With r²SCAN, against HSE06's band edges, we obtain for Li on Zn's site in RbLaZnTe3 (Cmcm) a defect's acceptor level, above the valence-band top of 0.31 eV, a defect's deepest level, from the nearer band edge of 0.31 eV and a defect's classical barrier to capture of 0.74 eV.

Calculations on tetragonal Ni2CuGa (I4/mmm) with PBEsol yield a formation energy of -0.3 eV/atom.

With r2SCAN, we obtain for Mg4PoSe3 (R-3m) a bulk modulus of 59 GPa.

Calculations on tetragonal PdAu3 (I4/mmm) with r2SCAN yield a magnetic moment of 0.0 μB/atom.

With r²SCAN+rVV10, we obtain for orthorhombic MnRhBi3 (Cmmm) a formation energy of -0.2 eV/atom.

With r2SCAN, we obtain for orthorhombic NbRuAs (Pnma) a density of 9.72 g/cm³, an energy above competing phases of 45 meV/atom, a cohesive energy of 5.76 eV/atom and a states at Fermi level of 0.24 per eV per atom.

With r2SCAN, we obtain for the (100) surface of CaLaGaHfO6 (Pc) a surface energy of 1.4 J/m2.

With r²SCAN+rVV10, we obtain for GaVO3(OH)2 (P-1) a shear modulus of 32 GPa and a Young's modulus of 81 GPa.

With derived from a search for surface states (r²SCAN+rVV10), we obtain for tetragonal AgMgBeAlTe4 (I-4) (remark: may differ on a face or cut of like energy) a share of the crystal's semilocal gap that the face keeps of 87 %.

With the study of a defect (r²SCAN, along one configuration coordinate), we obtain for the As_Se defect in tetragonal MgBeSe2 (I-42d) a room-temperature width of the acceptor's emission band of 0.39 eV and a defect's Huang-Rhys factor of 10.1.

With r2SCAN, we obtain for the (110) full-Heusler Co2MnAl surface a work function of 4.7 eV.

Calculations on the (10-13) hexagonal BaAu2Sn surface (P6_3/mmc) with r2SCAN (remark: perhaps lowered by a distortion) yield a surface energy of 0.6 J/m2.